[r²SCAN + spin-orbit coupling] Ni2In-type Zr₂Al, r2SCAN lattice parameters and atomic positions: ρλ along the a axis at constant λ = 15.4 ×10⁻¹⁶ Ω m², ρλ along the c axis at constant λ = 9.40 ×10⁻¹⁶ Ω m², resistivity-mean free path product ρλ in the constant-λ approximation (from the orientationally averaged conductivity) = 12.7 ×10⁻¹⁶ Ω m²
[LAK] cubic rhenium trioxide, r2SCAN lattice parameters and atomic positions: resistivity–mean free path product, constant-λ approximation = 12.9 ×10⁻¹⁶ Ω m²